DFT results

ZrTe2, sheet by revPBE -> N(E) within ~0.2 eV of EF 0.334 states/eV per atom
EuMn2Sb2 (P3m1), at 6 GPa by PBEsol+U (remark: doubtful) -> N(E) within ~0.2 eV of EF 0.382 states/eV per atom, spin polarisation near the Fermi level 12.52 %